First-principles data

crystal  symmetry  functional  shear modulus (Hill average) [GPa]  Young's modulus (Hill average) [GPa]  elastic constant C11 [GPa]  elastic constant C12 [GPa]  elastic constant C13 [GPa]  elastic constant C33 [GPa]
chalcopyrite AgAlS$_2$  #122  GAM  22.71  59.88  77.64  41.89  46.23  70.18
CsGaBiH  #156  PBEsol  12.80  32.43  54.68  19.17  11.88  27.67